Simulation summary

clean TiN(100) surface, inhibitor layer of diethyl disulfide (bound by Et2S2 → 2 C2H5S*), 1.78 nm² surface unit cell
functional: r2SCAN+rVV10
remark: this method missed its lab check on layers' densities and losses; its electronic state is in doubt
θ_sat, until sites run out or further molecules gain over 1.3 eV less than the first: 2.8 molecules per nm²

bare (110) face of molybdenum, inhibitor layer of benzotriazole (bound by benzotriazole → C6H5N3*), 1.54 nm² surface unit cell
functional: RPBE//r2SCAN+rVV10
remark: r2SCAN+rVV10 missed its lab check on layers' densities and losses; sensitive to the site
θ_sat, until sites run out or further molecules gain over 2.2 eV less than the first: 2.0 molecules per nm²